## Ruddlesden-Popper Sr3Fe2O6
r²SCAN+U, quasi-harmonic to first order results
mean linear thermal expansivity α (r2SCAN+U, T = 300 K): 11.8 10⁻⁶/K
linear expansion coefficient α averaged over 300–1000 K using r2SCAN with a Hubbard U correction: 13.1 10⁻⁶/K
r2SCAN+U Grüneisen parameter γ at room temperature: 1.68
r2SCAN+U thermal pressure coefficient at room temperature: 4.17 MPa/K
expt.: linear thermal expansion coefficient = 20 10⁻⁶/K (Ruddlesden-Popper, 298 to 1173 K, oxygen-excess)

## LaNiO2(O2) in P-1, No. 2
r²SCAN+U, quasi-harmonic to first order results
mean linear thermal expansivity α (r2SCAN+U, T = 300 K): 7.6 10⁻⁶/K
linear expansion coefficient α averaged over 300–1000 K using r2SCAN with a Hubbard U correction: 8.8 10⁻⁶/K
r2SCAN+U Grüneisen parameter γ at room temperature: 0.97
r2SCAN+U thermal pressure coefficient at room temperature: 2.40 MPa/K